ωB97M-V/SMD//B3LYP-D4 with no outer waters predicts that aqueous [Rh(OH)3(H2O)3] (octahedral, singlet) has a Rh-OH bond order (Wiberg) of 0.55 and a Rh–O(H2O) WBI of 0.23.